Simulation summary

crystal & functional & Mo-C distance in the transition state (breaking bond) [Å] & magnitude of the transition state's imaginary frequency (rigid slab) [cm-1] & net Bader charge on the adsorbate in the transition state [e] & zero-point correction to the forward barrier [eV] \\
\hline
the reaction Mo(CH2CHCH2)Cp(CO)* → Mo(CH2CHCH2)(Cp)* + CO* on Mo(111) & rev-vdW-DF2 & 2.41 & 109 & -1.89 & -0.01 \\